Simulation summary

Task: estimate the SCAN result for In4AlGaPAs5 [Cm] (remark: doubtful: it includes the strain energy of another functional's geometry).
Answer: alloy formation enthalpy from the Cm parent compounds In4Ga2PAs5 and In4Al2PAs5 0.542 meV atom⁻¹